{"compound": "beta-Si3N4", "space_group": "P63/m", "system": "Si on N's site next to interstitial O, charge -3, on the N site with 3 Si at 1.73 to 1.74 Å", "method": "r²SCAN", "remark": "such values missed their lab check; the frozen core may make Si's shifts 10 to 20% too large", "Si 2p XPS binding energy shift from the pristine host (initial-state approximation, one atom 1.4 Å away from the defect center) [eV]": -5.68, "initial-state Si 2p core-level binding-energy shift relative to the perfect crystal (single atom 1.6 Å from the defect center, lower value of the 2 inequivalent sites at that distance) [eV]": -2.14, "initial-state chemical shift of the silicon 2p binding energy, referenced to the perfect lattice, for the atom with the higher value of 2 distinct kinds lying 1.6 Å from the centre of the defect [eV]": -2.03, "Si 2p XPS binding energy shift from the pristine host (initial-state approximation, one atom 2.0 Å away from the defect center) [eV]": -2.36, "Si 2p XPS binding energy shift from the pristine host (initial-state approximation, one atom 3.0 Å away from the defect center) [eV]": -1.29, "Si 2p XPS binding energy shift from the pristine host (initial-state approximation, one atom 3.2 Å away from the defect center) [eV]": -1.42}
{"compound": "non-crystalline Al2O3 with 7.2 surface OH groups per square nanometer", "system": "ethanethiol adsorbed, 1.11 nm² supercell", "method": "transition-state theory on rev-vdW-DF2//r²SCAN+rVV10", "remark": "not checked against measurements; one patch of a glass that a learned potential made; the slab has a lower form", "Arrhenius parameter Ea of molecular desorption at 250 °C [eV]": 0.64, "log10 k_des (k_des in s⁻¹) for desorption of the intact molecule at 150 °C": 9.4, "log10 k_des (k_des in s⁻¹) for desorption of the intact molecule at 250 °C": 10.9, "log10 k_des (k_des in s⁻¹) for desorption of the intact molecule at 350 °C": 11.8, "log10 k_des (k_des in s⁻¹) for desorption of the intact molecule at 450 °C": 12.5}
{"compound": "Pca2₁ ZrO2 with 6.25% Al on cation sites, compensated by vacancies on 1.56% of O sites", "system": "one Zr30Al2O63 quasi-random supercell as a single-domain (111) film, equibiaxial strain of 0%, Voigt axes set with 1 on the long axis and 3 on the polarization vector counted from the fluorite structure", "method": "r²SCAN", "remark": "not checked against measurements", "piezoelectric coefficient e31 [C m⁻²]": -1.25, "piezoelectric coefficient e32 [C m⁻²]": -1.86, "piezoelectric coefficient e15 [C m⁻²]": -0.17, "piezoelectric coefficient e24 [C m⁻²]": 1.05}
{"compound": "H-passivated Si(100)-2×1 with each dimer atom bonded to one H", "system": "reaction SiH3Me → SiH2Me* + H* (opening one of the surface's Si-Si bonds; SiH3Me = methylsilane), 1.18 nm² slab cell, gas phase at 10 Pa", "method": "transition-state theory on ωB97M-V//r²SCAN+rVV10", "remark": "r2SCAN+rVV10 missed its lab check on sticking probabilities", "Arrhenius activation energy of the reaction from the adsorbed state at 250 °C [eV]": 2.33, "log10(k/s⁻¹) from the adsorbed state at 250 °C": -9.5, "log10(k_−1/s⁻¹) for the reverse step at 250 °C": -9.0, "log10 γ (γ = reaction probability per collision) at 250 °C": -22.4}
{"compound": "wurtzite Al0.75Sc0.25N with La on 16.7% of the cation sites", "system": "(0001) film at +2% biaxial strain, one quasi-random Al28Sc12La8N48 cell", "method": "r²SCAN+rVV10", "calculated density [g/cm^3]": 4.103, "effective polar phonon frequency normal to the c axis [cm⁻¹]": 466, "effective polar phonon frequency (∥ c) [cm⁻¹]": 398}
{"compound": "a free-standing (111) film of 5 cation layers cut from monoclinic (P21/c) Hf0.5Zr0.5O2", "system": "Hf and Zr in alternate planes, at +1.5% biaxial strain, bare", "method": "r²SCAN+rVV10", "remark": "not checked against measurements", "vertical distance from cation layer 1 to cation layer 2, counted from the surface and averaged over the upper and lower faces [Å]": 2.779, "vertical distance from cation layer 2 to cation layer 3, counted from the surface and averaged over the upper and lower faces [Å]": 2.794}
{"compound": "α-cristobalite SiO2(101) with 4.9 single silanols per nm², then modified (added HCl: 1.2 per nm²)", "system": "recoil ejection of Cl from the surface, kick along the outward normal to the Cl atom, which has no covalent bonds to the surface and is outermost, 1.63 nm² cell at 0 K", "method": "r²SCAN molecular dynamics", "remark": "not checked against measurements; it's an ion on the surface but leaves neutral, so this includes moving an electron", "critical recoil energy [eV]": 6.11, "threshold recoil energy normalized to the frozen-atom removal energy": 1.08}
{"compound": "bare Ru(0001)", "system": "intact adsorbed SiMe3(OMe), coverage 0.99 per nm²", "method": "r²SCAN on r²SCAN+rVV10 geometries", "work function Φ of the adsorbate/substrate system [eV]": 3.66}
{"compound": "the reaction cyclo[CH(SiH)CHCHCHCH]* → cyclo[CH(Si)CHCHCHCH]* + H* on Si-terminated ZrSi2(021) (axes c < a < b)", "method": "harmonic transition-state theory on rev-vdW-DF2", "remark": "this method missed its lab check on barriers; the barrier may be too low, as DFT didn't follow the whole path", "log10 of the forward rate constant in s⁻¹ at 200 °C": 10.8, "log10 of the forward rate constant in s⁻¹ at 300 °C": 11.5, "log10 of the forward rate constant in s⁻¹ at 400 °C": 12.1, "base-10 logarithm of the per-site reverse rate constant in s⁻¹ at 300 °C and unit coverages": 5.6}
{"compound": "monoclinic O2Zr", "system": "C_i defect, charge -1, spin 1/2, about C1 symmetry, nucleus: O with 4 Zr at 2.13 to 2.34 Å, 2.62 Å from the atom with the most spin", "method": "HSE06", "remark": "this charge is never the stable one", "a_iso(¹⁷O) [MHz]": -4.96, "uniaxial hyperfine constant b of the oxygen-17 nucleus (A∥ = a + 2b) [MHz]": -2.98, "eQV_zz/h at the ¹⁷O nucleus [MHz]": -0.58, "electric field gradient asymmetry parameter": 0.67, "spin-up minus spin-down electron count in the atom's Voronoi cell [electrons]": 0.020, "s-projected spin magnetization within the atom's PAW sphere [electrons]": 0.001}
{"compound": "ZrO2 (polar orthorhombic, No. 29) doped with Al and Ta on 3.12% and 3.12% of the cation sites respectively", "system": "zero pressure, single Zr30AlTaO64 SQS realization, uniform (no nucleation or domain walls) switching through the tetragonal phase", "method": "r²SCAN+rVV10", "remark": "this method missed its lab check; real films switch at far lower fields", "ideal coercive field from the steepest point of the switching energy profile, forward [MV/cm]": 7.9, "intrinsic coercive field from the maximum slope of the switching path, backward [MV/cm]": 9.2}
{"compound": "Cu adatom on free-standing monolayer 2H-MoSe2", "method": "HSE06", "equilibrium charge state at midgap [e]": 1, "largest stable q (signed) [e]": 1, "most negative stable charge state [e]": 0.00}
{"compound": "bare Mo(110) surface", "system": "reaction SiPh(OMe)3 → SiPh(OMe)2* + OMe* (SiPh(OMe)3 = trimethoxy(phenyl)silane), 1.12 nm² slab cell, gas phase at 10 Pa", "method": "transition-state theory on r²SCAN+rVV10", "remark": "this method missed its lab check on sticking probabilities; crowded by its periodic images", "Arrhenius activation energy of the reaction from the adsorbed state at 250 °C [eV]": 0.48, "log10 of the pre-exponential factor for the reaction from the adsorbed state in s⁻¹ at 250 °C": 12.2, "log10(k/s⁻¹) from the adsorbed state at 250 °C": 7.6, "log10(k_−1/s⁻¹) for the reverse step at 250 °C": 2.5, "log10 of the site-normalized forward reaction rate in s⁻¹ at 250 °C, treating the reaction as irreversible": 4.2}
{"compound": "a-InGaO (In:Ga = 1:5)", "system": "O atom (neighbours Ga at 1.78 Å (which has 3 O), In at 2.09 Å (6 O), In at 2.19 Å (6 O); 3.19 Å from the defect) at an O vacancy holding one H (charge 0; as H on metal; the missing O was bonded to 1 In and 2 Ga; nearest metals In at 1.9 Å, Ga at 2.0 Å, Ga at 2.3 Å, Ga at 3.2 Å and Ga at 3.6 Å)", "method": "LAK on r²SCAN geometries", "remark": "a learned potential made the glass; this form is never the stable one in HSE06", "s-projected atomic spin population (PAW sphere) [electrons]": 0.002, "p-projected spin density integrated over the atomic PAW sphere [electrons]": 0.046}
{"compound": "(111) surface of iridium with 25% of its fcc hollows occupied by oxygen in a 2×2 superstructure", "system": "Si atom (bonded to 2 F, and to O and Ir of the surface) of intact adsorbed SiF2, adsorption density 0.98 nm⁻²", "method": "r²SCAN ΔSCF on r²SCAN+rVV10 geometries", "remark": "not checked against measurements; a bond of the surface opens", "Si 2p3/2 chemical shift from silicon bonded to 2 F in the free SiF2 molecule, vacuum-referenced by adding the adsorbate-free surface's work function [eV]": -3.97, "silicon 2p3/2 chemical shift (initial-state part, relative to silicon bonded to 2 F in SiF2 vapour, after adding the work function of the surface without adsorbates) [eV]": -0.23, "final-state (FS) term of the Si 2p3/2 CLS (ref. Si bound to 2 F in SiF2 gas, adsorbate-free surface WF added) [eV]": -3.74}
{"compound": "reaction Al(N(CH3)2)2* → Al(N(CH3)2)* + N(CH3)2* on Al-terminated Al3Ta(110)", "method": "r²SCAN+rVV10//rev-vdW-DF2", "remark": "this method puts whole depositions too far uphill", "reaction energy with each species adsorbed separately [eV]": 0.61}